Computed values

DFT (r2SCAN) predicts that a Fe_{Pd} center (site 2 of 3) in hexagonal PtPd5 (P-6m2) (1-in-45 replacement) has a DOS within ~0.4 eV of E_F of 1.420 states/eV per atom, an electron spin polarization in an energy window around E_F of -32.01 %, a total spin magnetic moment of the cell of 23.48 μ_B and a highest spin moment of any atom of 3.644 μ_B.

N12 gives a S_{O} center in monoclinic Ba4In2O (P2_1/m) (1-in-4 replacement) a DOS within ~0.4 eV of E_F of 0.807 states/eV per atom.

SOGGA gives Zr6NiSi5 (C2/m) (close pair) a DOS within ~0.4 eV of E_F of 0.601 states/eV per atom.

DFT (r2SCAN) gives triclinic TaNbAsP (P1) a DOS within ~0.4 eV of E_F of 0.199 states/eV per atom.

DFT (LDA) gives a neutral O interstitial in Ba2TiRuO6 (P4/mmm) (30-atom cell) a DOS within ~0.4 eV of E_F of 0.379 states/eV per atom, a total spin magnetic moment of the cell of 0.003 μ_B and a highest spin moment of any atom of 0.002 μ_B.

HISS predicts that hexagonal SrMg6Zn4 (P-6m2) has a DOS within ~0.4 eV of E_F of 0.309 states/eV per atom.

optB88-vdW gives monoclinic Hf8Ni4AsP3 (Cm) a DOS within ~0.4 eV of E_F of 0.662 states/eV per atom.

DFT-PBEsol predicts that Nb3TiC2Ge2 (P3m1) has a DOS within ~0.4 eV of E_F of 0.467 states/eV per atom.